## Sr2MgGa3Al4 [C222], Si substituting for Ga (5-fold site), 1 in 9
r2SCAN meta-GGA results
a-axis length: 6.225 Å
length of lattice vector b: 6.261 Å
lattice parameter c: 11.21 Å
mean distance between the dopant and its 5 nearest neighbours: 2.611 Å
atomic volume change ΔΩ/Ω0: -0.309 %

## rhombohedral Mg₂Pt₃Si [R-3m, No. 166], neutral Mg_Si center, 24-atom cell
rSCAN results
density of electronic states g(E) within roughly 0.4 eV on either side of the Fermi level: 0.226 states/eV per atom